Calculated properties

Calculations on hafnium-site rhenium (Re_{Hf}) in baddeleyite-type HfO₂ (ground-state structure at each charge state q) with r2SCAN meta-GGA (remark: not checked against measurements) yield a relaxation volume (charge -1, Fermi level at the valence band top) of 2.6 Å³ and a relaxation volume (charge -1, Fermi level at the conduction band bottom) of 1.7 Å³. Calculations on the gas-phase dissociative electron attachment e⁻ + Ru(NMe2)3 → Ru(NMe2)2⁻ + NMe2 with B2GP-PLYP-D3(BJ)//ωB97X-D3(BJ) (remark: not checked against measurements; a ground state's spin is unsure) yield a thermochemical threshold energy at 0 K of 2.33 eV. Calculations on gaseous CClI (name: chloroiodomethylene) with binary-encounter-Bethe (BEB) theory on Hartree-Fock orbitals with an ωB97M-V threshold (remark: not checked against measurements) yield an electron-impact ionization rate coefficient (Maxwellian electrons, kT = 2 eV) of 4.1e-16 m³/s, an electron-impact ionization rate coefficient (Maxwellian electrons, kT = 3 eV) of 3e-15 m³/s, an electron-impact ionization rate coefficient (Maxwellian electrons, kT = 5 eV) of 1.7e-14 m³/s and an electron-impact ionization rate coefficient (Maxwellian electrons, kT = 10 eV) of 8e-14 m³/s. Calculations on the gas-phase dissociation ZnMe(hmds)⁻ → ZnMe⁻ + hmds (hmds: bis(trimethylsilyl)amido) with ωB97M-V//ωB97X-D3(BJ) (remark: not checked against measurements; the ion is at best metastable) yield a dissociation energy at 0 K of 3.13 eV. With optB88-vdW//rev-vdW-DF2, we obtain for the reaction BH2Br* → BHBr* + H* on Mo(321) (remark: not checked against measurements) a reaction energy (each species adsorbed separately) of 0.06 eV. Calculations on nitrogen-site oxygen (O_{N}) in beta-N₄Si₃ (charge -2, spin 1/2, on the N site with 3 Si at a mean 1.74 Å, about C1 symmetry, nucleus: N with 3 Si at 1.71 to 1.82 Å, 4.45 Å from the atom with the most spin) with HSE06 hybrid DFT (remark: this charge is never the stable one) yield a net p spin on the atom (in its PAW sphere) of 0.025 electrons. Calculations on the isolated neutral Rb–I diatomic system (lowest-lying state found, classical elastic scattering, repulsive part of the interaction, I initially at rest, vs. Rb lab kinetic energy) with scalar-relativistic r2SCAN (remark: not checked against measurements) yield a nuclear stopping cross section (at 167 eV) of 474 eV Å², a nuclear stopping cross section (at 502 eV) of 847 eV Å², a nuclear stopping cross section (at 1673 eV) of 1510 eV Å² and a nuclear stopping cross section (at 5020 eV) of 2370 eV Å². With r2SCAN with HSE06 band edges, we obtain for Sn on Pb's site in PbZrO3 in Pbam (on the 4g site with 4 O neighbours at a mean 2.50 Å) a zero phonon line (electron capture at charge +2) of 2.27 eV, a relaxation energy (electron capture at charge +2) of 1.50 eV, a mean phonon energy (electron capture at charge +2) of 52 meV, a lower bound on the Huang Rhys factor (electron capture at charge +2) of 28.9, a classical barrier to nonradiative capture (electron capture at charge +2) of 0.10 eV and an emission width at 300 K (electron capture at charge +2) of 0.75 eV.